Simulation summary

formula; symmetry; case; method; D(E) averaged from about 0.4 eV below to about 0.4 eV above EF [states/eV per atom]; DOS spin polarization near EF [%]; net μ_spin per cell [μB]; maximum local spin moment [μB]
MnNi2Al4; R-3m, no. 166; copper substituting for nickel, on 1 of 8 sublattice sites; r²SCAN; 0.437; -31.32; 10.19; 2.917